DFT results

LiCu3TiS4 (P-43m, no. 215) | HSE06 hybrid DFT | computed Eg^dir 3.05 eV | mass per unit volume 3.69 g/cm3 | E_compound − E_competing phases -43 meV per atom
CeCo3B2 (P6/mmm, no. 191) | r2SCAN meta-GGA | mass per unit volume 8.53 g/cm3 | E_compound − E_competing phases -13 meV per atom | cohesion energy 5.48 eV atom⁻¹ | density of states at the Fermi level 0.42 per eV per atom
bixbyite Ga2O3 | r2SCAN meta-GGA | EST(h⁺) 0.73 eV | hole polaron level depth (ε_pol − E_VBM) 2.23 eV
Ge2ClF3 (P2_12_12_1, no. 19) | r2SCAN+rVV10 | net magnetic moment μ 0.00 μB per atom